{"compound": "TaTe2Br2", "space_group": "C2/m", "system": "Sb substituting for Te (4-fold site), 1 in 16", "method": "rVV10", "density of states within about 0.4 eV of the Fermi level [states/eV per atom]": 0.338}
{"compound": "Nb2TiMoC4", "space_group": "#119", "system": "Ag incorporated on the Mo sublattice (Ag_Mo), 1-in-4 replacement", "method": "HSE06", "density of states within about 0.4 eV of the Fermi level [states/eV per atom]": 0.313}
{"compound": "ZrNb2Al", "space_group": "#123", "system": "In incorporated on the Al sublattice (In_Al), 1-in-8 replacement", "method": "PBEsol", "substitution energy [eV]": 0.4}
{"compound": "Ti2VMoC4(11-20) surface", "space_group": "#160", "system": "4.5 Å thick layer", "method": "HSE12s", "density of states within about 0.2 eV of the Fermi level [states/eV per atom]": 0.296}
{"compound": "Sc4Co2Cu", "space_group": "#166", "method": "PBEsol", "volume [Å³ per atom]": 17}
{"compound": "Y4ZnSe3", "space_group": "#139", "system": "neutral Zn monovacancy (V_Zn), vs. pure elements, 32 atoms/cell", "method": "r²SCAN", "formation energy [eV]": 1.3}
{"compound": "ScSbTe(100) surface", "space_group": "#139", "system": "8.3 Å thick layer", "method": "SCAN+rVV10", "work function [eV]": 4.3}
{"compound": "CaO4(110) surface", "space_group": "#10", "system": "9.1 Å thick layer", "method": "PBEsol", "remark": "doubtful: the average over energy may be far from the value at the Fermi level itself, and can even change the other way", "density of states within about 0.2 eV of the Fermi level [states/eV per atom]": 1.239}
{"compound": "Nb2W5C2N5", "space_group": "P-6m2", "method": "MACE-MPA-0 (machine-learned potential)", "formation energy [eV per atom]": -0.4}
{"compound": "Au2Ga2Sn(0001) surface", "space_group": "#194", "system": "19.1 Å thick layer", "method": "PET-MAD-S 1.6 (machine-learned potential)", "surface energy [J/m²]": 0.8}
{"compound": "Fr3TeSe", "space_group": "#143", "system": "neutral Fr monovacancy (V_Fr) (site 2 of 2), vs. pure elements, 30 atoms/cell", "method": "HSE06", "remark": "doubtful: it includes the strain energy of another functional's geometry", "formation energy [eV]": 2.5}
{"compound": "KAlC2O6", "space_group": "#148", "system": "N incorporated on the O sublattice (N_O), 16.7% N doping", "method": "HSE06", "lattice constant a [Å]": 4.735, "lattice constant c [Å]": 18.22, "mean distance from the doped site to its nearest neighbour [Å]": 1.308, "change in volume per atom [%]": 3.072}
{"compound": "Sc4RhCo2Zn", "space_group": "#166", "system": "Ni incorporated on the Rh sublattice (Ni_Rh), 1-in-4 replacement", "method": "r²SCAN", "substitution energy [eV]": 1.1}
{"compound": "Ga3AsSb2", "space_group": "#25", "system": "neutral interstitial Li (Li_i), 24-atom simulation cell", "method": "revTPSS", "calculated gap between filled and empty levels [eV]": 0.000}
{"compound": "Mg2Zn5O7", "space_group": "#8", "system": "neutral O monovacancy (V_O) (site 4 of 7), vs. pure elements, 28 atoms/cell", "method": "HSE06", "formation energy [eV]": 4.5}
{"compound": "ordered BaS0.2Se0.8(100) surface", "space_group": "#71", "system": "6.9 Å thick layer", "method": "HISS", "ionization potential [eV]": 4.2}
{"compound": "RbZn4P3", "space_group": "#166", "system": "neutral Zn monovacancy (V_Zn) (4-fold site), 32-atom simulation cell", "method": "r2SCAN+D3(BJ)", "calculated widest gap near the Fermi level [eV]": 0.785, "calculated gap between filled and empty levels [eV]": 0.000}
{"compound": "RbVCl6", "space_group": "C2/m", "system": "(010) surface, 10.3 Å film", "method": "HSE06", "ionization potential [eV]": 8.1}
{"compound": "kesterite-type Cu2ZnGeS4", "system": "Se incorporated on the Ge sublattice (Se_Ge), 1-in-4 replacement", "method": "PET-OMat-S+D3(BJ) (machine-learned potential)", "substitution energy [eV]": 2.6}
{"compound": "Hf2RuGe2(100) surface", "space_group": "#127", "system": "9.6 Å thick layer", "method": "r²SCAN", "surface energy [J/m²]": 2.1}
{"compound": "Mn2FeSn", "space_group": "F-43m", "system": "(110) surface, 4.2 Å film", "method": "LDA", "density of states within about 0.2 eV of the Fermi level [states/eV per atom]": 1.141, "spin polarisation near the Fermi level [%]": -51.09, "largest spin moment on one atom [μB]": 4.191}
{"compound": "TlCdCl3", "space_group": "#74", "system": "Se incorporated on the Cl sublattice (Se_Cl) (site 2 of 2), 1-in-18 replacement", "method": "HSE06", "calculated widest gap near the Fermi level [eV]": 1.359, "calculated gap between filled and empty levels [eV]": 1.359, "net spin moment of the cell [μB]": 1, "largest spin moment on one atom [μB]": 0.620}
{"compound": "La2O(110) surface", "space_group": "#123", "system": "5.1 Å thick layer", "method": "BEEF-vdW", "density of states within about 0.2 eV of the Fermi level [states/eV per atom]": 1.125}
{"compound": "Sr3Ta2O7", "space_group": "I4/mmm", "system": "Nb substituting for Ta, 1 in 4", "method": "r²SCAN", "lattice constant a [Å]": 4.018, "lattice constant c [Å]": 20.76, "mean distance from the doped site to its 6 nearest neighbours [Å]": 2.044, "change in volume per atom [%]": 0.187}
{"compound": "ordered Mg0.5Zn0.5S(100) surface", "space_group": "#62", "system": "9.4 Å thick layer", "method": "mBEEF", "electron affinity [eV]": 3.2}
{"compound": "SrLaCu2Sb2(11-20) surface", "space_group": "#164", "system": "8.8 Å thick layer", "method": "LDA", "remark": "doubtful: it includes the strain energy of another functional's geometry", "surface energy [J/m²]": 1.1}
{"compound": "ordered GeSb2S0.5Te3.5", "space_group": "#6", "system": "neutral antisite Ge on the Te sublattice (Ge_Te) (site 6 of 7), vs. pure elements, 28 atoms/cell", "method": "HSE06", "remark": "doubtful: it includes the strain energy of another functional's geometry", "formation energy [eV]": 1.4}
{"compound": "Ag3Al", "space_group": "R-3m", "system": "(11-20) surface, 7.2 Å film", "method": "r2SCAN+rVV10", "work function [eV]": 4.3}
{"compound": "W5Mo3", "space_group": "Pmm2", "system": "neutral Mo vacancy (next to 6 Mo and 2 W), 32-atom cell, W-rich", "method": "BEEF-vdW", "remark": "doubtful: it includes the strain energy of another functional's geometry", "formation energy [eV]": 3.2}
{"compound": "TiFe2Al5", "space_group": "I4/mmm", "system": "(100) surface, 3.9 Å film", "method": "r²SCAN", "mean distance to the nearest neighbour [Å]": 2.514, "distance between the film's outermost nuclei [Å]": 2.152, "shortest distance between two atoms [Å]": 2.414}
{"compound": "alpha-Ta(311) surface", "system": "4.5 Å thick layer", "method": "r²SCAN", "mean distance to the nearest neighbour [Å]": 2.605, "distance between the film's outermost nuclei [Å]": 3.455, "shortest distance between two atoms [Å]": 2.587}
{"compound": "ZrTa8Nb2(001) surface", "space_group": "#12", "system": "21.4 Å thick layer", "method": "r²SCAN", "calculated band gap [eV]": 0.0}